DFT results

* platinum(111) on TiSi-terminated pentatitanium trisilicide (0001): r2SCAN+rVV10 interface distance d_int 1.88 Å